Calculated properties

Task: estimate the DFT (PBEsol) result for neutral hydrogen in an interstitial position in Cl6In2RbY (R3) (30-atom cell, μi = μi(pure element)).
Answer: formation energy E_f 1.61 eV

Task: estimate the SOGGA result for a neutral Ba vacancy in Ba2RuAlO6 (Fm-3m) (30-atom cell, from the pure elements) (remark: not the ground state; doubtful: it includes the strain energy of another functional's geometry).
Answer: formation energy E_f 7.56 eV

Task: estimate the PET-OMat-S (machine-learned potential) result for a neutral nitrogen vacancy in As3Ga4N (Amm2) (32-atom cell, μi = μi(pure element)).
Answer: formation energy E_f 1.06 eV

Q: What does DFT-LDA give for a neutral oxygen vacancy (next to 2 Cd, 2 Mg and 2 Zn) in CdMg6O8Zn (Cmmm) (32-atom cell, μi = μi(pure element))?
A: The formation energy E_f is 4.02 eV.

Task: estimate the DFT (PBEsol) result for a neutral nitrogen vacancy (site 2 of 2) in N3Zr4 (C2/m) (Zr-rich limit, 42-atom supercell).
Answer: formation energy E_f 0.07 eV

Task: estimate the BEEF-vdW result for neutral lithium in an interstitial position in At2Mn (C2/m) (At-rich limit, 36-atom supercell).
Answer: formation energy E_f -0.36 eV

Q: What does r2SCAN meta-GGA give for a neutral tantalum vacancy (16-fold site) in Cr9Ta4 (R-3m) (Cr-rich limit, 52-atom supercell)?
A: The formation energy E_f is 5.60 eV.

Q: What does HSE06 hybrid DFT give for a neutral Ag-on-Au antisite in AuAgS4 (P2/c) (24-atom cell, from the pure elements) (remark: doubtful: it includes the strain energy of another functional's geometry)?
A: The formation energy E_f is 0.56 eV.

Q: What does optB86b-vdW give for a neutral germanium vacancy (site 11 of 15) in Ge15Si (P1) (Ge-rich limit, 32-atom supercell) (remark: doubtful: it includes the strain energy of another functional's geometry)?
A: The formation energy E_f is 1.82 eV.

Task: estimate the r2SCAN+D3(BJ) result for a neutral yttrium vacancy in LiS2Y (I41/amd) (32-atom cell, μi = μi(pure element)).
Answer: formation energy E_f 10.57 eV

Task: estimate the HSE06 hybrid DFT result for neutral antisite platinum on the tantalum sublattice (8-fold site) in PtTa8 (I4/mmm) (Ta-rich limit, 27-atom supercell) (remark: doubtful: it includes the strain energy of another functional's geometry).
Answer: formation energy E_f 1.61 eV

Q: What does PET-OMAD-S (machine-learned potential) give for neutral carbon in an interstitial position in Hf2InN (P63/mmc) (32-atom cell, μi = μi(pure element))?
A: The formation energy E_f is 1.49 eV.